Computed values

Al8AsP7 (space group Amm2)
functional: r²SCAN
a-axis lattice constant: 3.892 angstrom
unit-cell edge length b: 7.783 angstrom
c-axis length: 22.00 angstrom

Ca3Cl6Hg3O6PbSn2 (space group Cm)
functional: PBEsol
Hill-averaged shear modulus GH: 17.82 GPa
VRH Young's modulus: 47.45 GPa
max. Γ phonon freq. (computed cell): 591.1 cm-1
CaPbHgO2Cl2–CaSnHgO2Cl2 mixing energy (Cm endmembers as reference): -3.156 meV atom⁻¹
Hill-averaged Poisson ratio: 0.331
longitudinal wave velocity of the polycrystalline aggregate: 3.477 km/s

Al6NbTi5 (space group Immm), (001)-oriented surface, 17.8-Å-thick slab
functional: HSEsol
WF: 4.09 eV

BeSeTeZn (space group P3m1)
functional: PBEsol
ε∞ (isotropic average): 7.430
mean long-wavelength refractive index: 2.726

Li2MgS3SeSi (space group Cm)
functional: PET-OMat-S (machine-learned potential)
Hill-averaged shear modulus GH: 19.66 GPa
VRH Young's modulus: 50.93 GPa
max. Γ phonon freq. (computed cell): 502.8 cm-1
MgLi2SiS4–MgLi2SiSe4 mixing energy (I-42m endmembers as reference): 3.606 meV atom⁻¹
Hill-averaged Poisson ratio: 0.295
longitudinal wave velocity of the polycrystalline aggregate: 5.347 km/s

Ga2SnY5 (space group Fmmm), neutral Y vacancy (V(Y)) (3-fold site), 32-atom supercell, elemental reference states
functional: PBEsol
remark: doubtful: it relaxed to a cell whose proportions differ from the given one's by over 8%
ΔEf: 2.26 eV

Zr3O (space group P6322), F substituting for O, 1 in 6
functional: PBEsol
mean density of states in a window of roughly ±0.4 eV centred on EF: 0.684 states/eV per atom

Al3C3Lu (space group P6_3/mmc), neutral Al vacancy (V(Al)) (3-fold site), calculated in a cell of 56 atoms
functional: PBEsol
remark: doubtful: the moment doesn't fit the electron count, so bands are partly filled on this k-mesh
total spin moment ms of the cell: 1.863 μ_B
largest local spin magnetic moment μ_spin: 0.334 μ_B

Co2Hf3Si4 (space group C2/m), (110)-oriented surface, 14.2-Å-thick slab
functional: PBEsol
WF: 3.91 eV

CoMnSnTi (space group F-43m), Fe on the Mn site (Fe(Mn)), 1 out of 8
functional: r²SCAN
a-axis lattice constant: 6.214 angstrom
volume change per atom: 9.795 %

Co5Pd2 (space group C2/m)
functional: LDA
mean density of states in a window of roughly ±0.2 eV centred on EF: 1.134 states/eV per atom
spin polarization near the Fermi level: -69.13 %
largest local spin magnetic moment μ_spin: 1.741 μ_B

AuSnSrZn2 (space group I4mm), neutral Au vacancy (V(Au)), calculated in a cell of 25 atoms
functional: MS1
mean density of states in a window of roughly ±0.4 eV centred on EF: 0.372 states/eV per atom

HfN4Ti4 (space group I4/m), (001)-oriented surface, 4.2-Å-thick slab
functional: PBEsol
surface energy per unit area: 1.68 J/m²

InSSc2, film, in (11-20) orientation,, thickness t ≈ 9 Å (ordered-cell indices)
functional: LDA
mean density of states in a window of roughly ±0.2 eV centred on EF: 0.784 states/eV per atom

CaMg5ZnCu (space group Imm2)
functional: r²SCAN
mean density of states in a window of roughly ±0.4 eV centred on EF: 0.444 states/eV per atom

AlN6Sc5 (space group Cmmm), (010)-oriented surface, 19.8-Å-thick slab
functional: PBEsol
WF: 3.36 eV

Ca2Pt4SnZn3 (space group P-4m2), In on the Zn site (In(Zn)) (5-fold site), 1 out of 12
functional: SOGGA
remark: doubtful: it includes the strain energy of another functional's geometry
ΔE_sub: 0.09 eV

CoGaMnNb (space group F-43m), (110)-oriented surface, 6.2-Å-thick slab
functional: HSE06
mean density of states in a window of roughly ±0.2 eV centred on EF: 0.404 states/eV per atom
spin polarization near the Fermi level: 24.61 %
largest local spin magnetic moment μ_spin: 4.079 μ_B

MgO6Zn5 (space group C2/m), (100)-oriented surface, 12.8-Å-thick slab
functional: HSE06
calculated smallest valence-to-conduction band gap at the same k-point: 2.677 eV

MnPtCuAl (space group F-43m), (110) surface, 10.6 Å film
functional: r²SCAN
surface energy per unit area: 1.49 J/m²

MgNiSn2 (space group Cmmm), (100)-oriented surface, 6.9-Å-thick slab
functional: LDA
WF: 4.43 eV

Ti5Ge3 (space group P63/mcm), Fe substituting for Ti (8-fold site), 1 in 20
functional: HSE06
mean density of states in a window of roughly ±0.4 eV centred on EF: 0.399 states/eV per atom
spin polarization near the Fermi level: -5.04 %
largest local spin magnetic moment μ_spin: 3.123 μ_B

Cl6Li2RbY (space group R-3)
functional: rev-vdW-DF2
remark: doubtful: it includes the strain energy of another functional's geometry
E_f: -2.26 eV per atom

Ga3BP2Sb2 (space group Cm)
functional: r²SCAN
a-axis lattice constant: 6.816 angstrom
unit-cell edge length b: 3.936 angstrom
c-axis length: 13.19 angstrom
D_calc: 5.008 g/cm^3
average nearest-neighbor distance: 2.291 angstrom
mean separation ⟨d⟩ between boron and its 4 closest neighbors: 2.286 angstrom